DFT results

Formula & Symmetry & Case & Theory & Surface energy [J/m2] \\
\hline
TaMn$_3$ & P3m1 & (0001) surface plane & r2SCAN & 2.32 \\